compound, symmetry, case, functional, result
HgIn2Se4, "I-4, no. 82", -, a fit to the RPA's screening (on r2SCAN's bands), range-separation parameter of the model dielectric function 1.18 Å⁻¹
La2ZnO2, I4/mmm, (102) surface, r2SCAN meta-GGA, vacuum work function 2.34 eV